Calculated properties

HSE06 on r2SCAN+rVV10 geometries gives strontium-doped ZrO2, antipolar orthorhombic phase (Pbca), 3.12% of cation sites doped, 1.56% of oxygen sites vacant as compensation (coherent with the (001) plane of the polar phase at +3% biaxial strain, in its own most stable orientation, one SQS supercell (Zr31SrO63)) (remark: not checked against measurements) a ΔE_HOMO relative to the polar Pca2_1 film, aligned at the anions of -0.11 eV and a conduction band edge relative to that of the polar Pca21 film, with levels aligned at the anions of 0.20 eV. HSE06 on r2SCAN+rVV10 geometries predicts that monoclinic (P21/c) ZrO2 with Ti on 6.25% of the cation sites (clamped to the polar phase's (001) plane at -1% biaxial strain, in its own lowest orientation, one quasi-random Zr30Ti2O64 cell) (remark: not checked against measurements) has a ΔE_HOMO relative to the polar Pca2_1 film, aligned at the anions of -0.10 eV and a conduction band edge relative to that of the polar Pca21 film, with levels aligned at the anions of -0.02 eV. HSE06 on r2SCAN+rVV10 geometries predicts that ZrO2 in the tetragonal P42/nmc structure with Gd replacing 6.25% of the cations, charge-balanced by vacancies on 1.56% of the O sites (coherent with the (111) plane of the polar phase at -1% biaxial strain, in its own most stable orientation, one SQS supercell (Zr30Gd2O63)) (remark: not checked against measurements; 4f levels left out) has a ΔE_HOMO relative to the polar Pca2_1 film, aligned at the anions of -0.13 eV and a conduction band edge relative to that of the polar Pca21 film, with levels aligned at the anions of 0.47 eV. HSE06 on r2SCAN+rVV10 geometries predicts that antipolar orthorhombic (Pbca) Hf0.5Zr0.5O2 with Al on 6.25% of the cation sites and compensating vacancies on 1.56% of the O sites (clamped to the polar phase's (001) plane at 0% biaxial strain, in its own lowest orientation, one quasi-random Hf15Zr15Al2O63 cell) (remark: not checked against measurements) has a ΔE_HOMO relative to the polar Pca2_1 film, aligned at the anions of 0.00 eV and a conduction band edge relative to that of the polar Pca21 film, with levels aligned at the anions of 0.14 eV. HSE06 on r2SCAN+rVV10 geometries predicts that Sc-substituted m-phase Hf0.5Zr0.5O2 (P21/c) with a Sc cation fraction of 6.25% and a compensating O-vacancy fraction of 1.56% (coherent with the (001) plane of the polar phase at -3% biaxial strain, in its own most stable orientation, one SQS supercell (Hf15Zr15Sc2O63)) (remark: not checked against measurements) has a ΔE_HOMO relative to the polar Pca2_1 film, aligned at the anions of -0.18 eV and a conduction band edge relative to that of the polar Pca21 film, with levels aligned at the anions of 0.00 eV. HSE06 on r2SCAN+rVV10 geometries gives Hf0.5Zr0.5O2 in the tetragonal P42/nmc structure with La replacing 6.25% of the cations, charge-balanced by vacancies on 1.56% of the O sites (coherent with the (111) plane of the polar phase at -1% biaxial strain, in its own most stable orientation, one SQS supercell (Hf15Zr15La2O63)) (remark: not checked against measurements; the tetragonal cell is distorted, and is tetragonal only on average) a ΔE_HOMO relative to the polar Pca2_1 film, aligned at the anions of -0.09 eV and a conduction band edge relative to that of the polar Pca21 film, with levels aligned at the anions of 0.54 eV. HSE06 on r2SCAN+rVV10 geometries predicts that tetragonal (P42/nmc) ZrO2 with Ce on 6.25% of the cation sites (clamped to the polar phase's (111) plane at -3% biaxial strain, in its own lowest orientation, one quasi-random Zr30Ce2O64 cell) (remark: not checked against measurements; the tetragonal cell is distorted, and is tetragonal only on average) has a ΔE_HOMO relative to the polar Pca2_1 film, aligned at the anions of -0.23 eV and a conduction band edge relative to that of the polar Pca21 film, with levels aligned at the anions of -0.18 eV. HSE06 on r2SCAN+rVV10 geometries gives Hf0.5Zr0.5O2 in the tetragonal P42/nmc structure with Mg replacing 3.12% of the cations, charge-balanced by vacancies on 1.56% of the O sites (coherent with the (001) plane of the polar phase at -3% biaxial strain, in its own most stable orientation, one SQS supercell (Zr16Hf15MgO63)) (remark: not checked against measurements) a ΔE_HOMO relative to the polar Pca2_1 film, aligned at the anions of -0.03 eV and a conduction band edge relative to that of the polar Pca21 film, with levels aligned at the anions of 0.31 eV. HSE06 on r2SCAN+rVV10 geometries predicts that Al-doped polar orthorhombic HfO2 (Pca2₁) with Al on 6.25% of cation sites and charge-compensating vacancies on 1.56% of O sites (coherent with the (111) plane of the polar phase at +1% biaxial strain, in its own most stable orientation, one SQS supercell (Hf30Al2O63)) (remark: not checked against measurements) has a ΔE_HOMO relative to the polar Pca2_1 film, aligned at the anions of 0.00 eV and a conduction band edge relative to that of the polar Pca21 film, with levels aligned at the anions of 0.00 eV. HSE06 on r2SCAN+rVV10 geometries predicts that monoclinic (P21/c) HfO2 with Ba on 3.12% of the cation sites and compensating vacancies on 1.56% of the O sites (clamped to the polar phase's (111) plane at -1% biaxial strain, in its own lowest orientation, one quasi-random Hf31BaO63 cell) (remark: not checked against measurements) has a ΔE_HOMO relative to the polar Pca2_1 film, aligned at the anions of 0.00 eV and a conduction band edge relative to that of the polar Pca21 film, with levels aligned at the anions of 0.08 eV. HSE06 on r2SCAN+rVV10 geometries gives HfO2, tetragonal, S.G. P42/nmc (-2% biaxial strain relative to the polar phase's (001) plane, lowest-energy orientation for this phase) (remark: not checked against measurements) a ΔE_HOMO relative to the polar Pca2_1 film, aligned at the anions of -0.12 eV and a conduction band edge relative to that of the polar Pca21 film, with levels aligned at the anions of -0.02 eV. HSE06 on r2SCAN+rVV10 geometries predicts that tetragonal ZrO2:Si (P42/nmc, Si at 6.25% of cations) (coherent with the (111) plane of the polar phase at -2% biaxial strain, in its own most stable orientation, one SQS supercell (Zr30Si2O64)) (remark: not checked against measurements; the polar phase is strongly distorted) has a ΔE_HOMO relative to the polar Pca2_1 film, aligned at the anions of -0.14 eV and a conduction band edge relative to that of the polar Pca21 film, with levels aligned at the anions of 0.06 eV. HSE06 on r2SCAN+rVV10 geometries predicts that HfO2 with the monoclinic P21/c structure and 6.25% cationic substitution by Ce (coherent with the (001) plane of the polar phase at 0% biaxial strain, in its own most stable orientation, one SQS supercell (Hf30Ce2O64)) (remark: not checked against measurements) has a ΔE_HOMO relative to the polar Pca2_1 film, aligned at the anions of -0.05 eV and a conduction band edge relative to that of the polar Pca21 film, with levels aligned at the anions of 0.10 eV. HSE06 on r2SCAN+rVV10 geometries gives Y-doped polar orthorhombic Hf0.5Zr0.5O2 (Pca2₁) with Y on 6.25% of cation sites and charge-compensating vacancies on 1.56% of O sites (coherent with the (111) plane of the polar phase at -1% biaxial strain, in its own most stable orientation, one SQS supercell (Hf15Zr15Y2O63)) (remark: not checked against measurements) a ΔE_HOMO relative to the polar Pca2_1 film, aligned at the anions of 0.00 eV and a conduction band edge relative to that of the polar Pca21 film, with levels aligned at the anions of -0.01 eV. HSE06 on r2SCAN+rVV10 geometries predicts that antipolar orthorhombic (Pbca) HfO2 doped with 6.25 cat.% Ti (coherent with the (111) plane of the polar phase at +2% biaxial strain, in its own most stable orientation, one SQS supercell (Hf30Ti2O64)) (remark: not checked against measurements) has a ΔE_HOMO relative to the polar Pca2_1 film, aligned at the anions of -0.04 eV and a conduction band edge relative to that of the polar Pca21 film, with levels aligned at the anions of -0.17 eV. HSE06 on r2SCAN+rVV10 geometries predicts that antipolar orthorhombic (Pbca) ZrO2 with Mg on 3.12% of the cation sites and compensating vacancies on 1.56% of the O sites (clamped to the polar phase's (111) plane at +2% biaxial strain, in its own lowest orientation, one quasi-random Zr31MgO63 cell) (remark: not checked against measurements) has a ΔE_HOMO relative to the polar Pca2_1 film, aligned at the anions of -0.06 eV and a conduction band edge relative to that of the polar Pca21 film, with levels aligned at the anions of -0.08 eV. HSE06 on r2SCAN+rVV10 geometries gives polar orthorhombic (Pca21) Hf0.5Zr0.5O2 with Ca on 3.12% of the cation sites and compensating vacancies on 1.56% of the O sites (clamped to the polar phase's (111) plane at 0% biaxial strain, in its own lowest orientation, one quasi-random Zr16Hf15CaO63 cell) (remark: not checked against measurements) a ΔE_HOMO relative to the polar Pca2_1 film, aligned at the anions of 0.00 eV and a conduction band edge relative to that of the polar Pca21 film, with levels aligned at the anions of 0.00 eV. HSE06 on r2SCAN+rVV10 geometries predicts that Ca-doped polar orthorhombic HfO2 (Pca2₁) with Ca on 3.12% of cation sites and charge-compensating vacancies on 1.56% of O sites (coherent with the (001) plane of the polar phase at +2% biaxial strain, in its own most stable orientation, one SQS supercell (Hf31CaO63)) (remark: not checked against measurements) has a ΔE_HOMO relative to the polar Pca2_1 film, aligned at the anions of -0.04 eV and a conduction band edge relative to that of the polar Pca21 film, with levels aligned at the anions of 0.05 eV. HSE06 on r2SCAN+rVV10 geometries gives antipolar orthorhombic (Pbca) Hf0.5Zr0.5O2 with Ge on 6.25% of the cation sites (clamped to the polar phase's (001) plane at -2% biaxial strain, in its own lowest orientation, one quasi-random Hf15Zr15Ge2O64 cell) (remark: not checked against measurements) a ΔE_HOMO relative to the polar Pca2_1 film, aligned at the anions of 0.08 eV and a conduction band edge relative to that of the polar Pca21 film, with levels aligned at the anions of -0.21 eV. HSE06 on r2SCAN+rVV10 geometries gives Gd-substituted m-phase Hf0.5Zr0.5O2 (P21/c) with a Gd cation fraction of 6.25% and a compensating O-vacancy fraction of 1.56% (coherent with the (111) plane of the polar phase at +2% biaxial strain, in its own most stable orientation, one SQS supercell (Hf15Zr15Gd2O63)) (remark: not checked against measurements; 4f levels left out) a ΔE_HOMO relative to the polar Pca2_1 film, aligned at the anions of -0.12 eV and a conduction band edge relative to that of the polar Pca21 film, with levels aligned at the anions of 0.21 eV. HSE06 on r2SCAN+rVV10 geometries predicts that the polar Pca2₁ phase of HfO2 with 6.25 cat.% Si (coherent with the (001) plane of the polar phase at -1% biaxial strain, in its own most stable orientation, one SQS supercell (Hf30Si2O64)) (remark: not checked against measurements) has a ΔE_HOMO relative to the polar Pca2_1 film, aligned at the anions of 0.00 eV and a conduction band edge relative to that of the polar Pca21 film, with levels aligned at the anions of 0.00 eV. HSE06 on r2SCAN+rVV10 geometries gives barium-doped ZrO2, antipolar orthorhombic phase (Pbca), 3.12% of cation sites doped, 1.56% of oxygen sites vacant as compensation (coherent with the (111) plane of the polar phase at +3% biaxial strain, in its own most stable orientation, one SQS supercell (Zr31BaO63)) (remark: not checked against measurements) a ΔE_HOMO relative to the polar Pca2_1 film, aligned at the anions of -0.02 eV and a conduction band edge relative to that of the polar Pca21 film, with levels aligned at the anions of -0.13 eV. HSE06 on r2SCAN+rVV10 geometries predicts that tetragonal (P42/nmc) ZrO2 with Ca on 3.12% of the cation sites and compensating vacancies on 1.56% of the O sites (clamped to the polar phase's (111) plane at +1% biaxial strain, in its own lowest orientation, one quasi-random Zr31CaO63 cell) (remark: not checked against measurements) has a ΔE_HOMO relative to the polar Pca2_1 film, aligned at the anions of -0.11 eV and a conduction band edge relative to that of the polar Pca21 film, with levels aligned at the anions of 0.36 eV. HSE06 on r2SCAN+rVV10 geometries gives ZrO2 in the tetragonal P42/nmc structure with Sc replacing 6.25% of the cations, charge-balanced by vacancies on 1.56% of the O sites (coherent with the (001) plane of the polar phase at -3% biaxial strain, in its own most stable orientation, one SQS supercell (Zr30Sc2O63)) (remark: not checked against measurements) a ΔE_HOMO relative to the polar Pca2_1 film, aligned at the anions of -0.11 eV and a conduction band edge relative to that of the polar Pca21 film, with levels aligned at the anions of 0.48 eV.